SnC$_7$Si$_4$ (#1) by DFT (r2SCAN) -> DOS within ~0.4 eV of E$_F$ 0.099 states/eV per atom
ZrPdAuAl (Imm2) by r²SCAN-L -> DOS within ~0.4 eV of E$_F$ 0.456 states/eV per atom
Mn$_2$Co$_4$Al$_3$In$_3$ (#139) by DFT (PBEsol) -> DOS within ~0.4 eV of E$_F$ 0.615 states/eV per atom, spin polarization around the Fermi energy -12.51 %, G$_{VRH}$ 65.29 GPa, Young's modulus E in the Hill approximation 169.8 GPa, c$_{11}$ 237.4 GPa, c$_{12}$ 89.93 GPa
NaCl-type SnP by DFT (PBEsol) (remark: doubtful) -> DOS within ~0.4 eV of E$_F$ 0.334 states/eV per atom